1. reaction Ir(cyclo[CCH2CH2CHCHCH2CH2CH])(EtCp)* → Ir(EtCp)* + cyclo[CCH2CH2CHCHCH2CH2CH]* on Si-terminated IrSi(011) (axes b < a < c): harmonic transition-state theory on rev-vdW-DF2 (remark: this method missed its lab check on barriers; the path may rise further; the barrier may be far too high, as the path may not begin at the reactant's lowest pose; only an estimate, as no saddle converged) log10 of the forward rate coefficient in s⁻¹ at 200 °C -2.0, log10 of the forward rate coefficient in s⁻¹ at 300 °C 1.0, log10 of the forward rate coefficient in s⁻¹ at 400 °C 3.1, common logarithm of the rate constant of the back reaction in s⁻¹ per site, at 300 °C and unit coverages -6.7
2. adsorbed cyclo-C(CHCH3)CHCHCHCH on the (211) surface of iridium: RPBE//rev-vdW-DF2 (remark: the same calculation in rev-vdW-DF2 missed its lab check on binding energies) ΔG_ads (harmonic approximation, 200 °C, 10 Pa) -0.63 eV, ΔG_ads (harmonic approximation, 300 °C, 10 Pa) -0.32 eV, ΔG_ads (harmonic approximation, 400 °C, 10 Pa) -0.01 eV
3. Ga solute atom at the Σ3 (111) symmetric tilt grain boundary about [1-10] in fcc Cu, one solute atom per 0.66 nm²: DFT (PBEsol) (remark: the same calculation in r2SCAN missed its lab check) solute segregation energy to the lowest-energy site from a substitutional site in bulk Cu (negative if bound) 0.00 eV
4. single Al adatom on the Co(0001) surface: RPBE (remark: the same calculation in r2SCAN+rVV10 missed its lab check on barriers) lowest hopping diffusion barrier 0.038 eV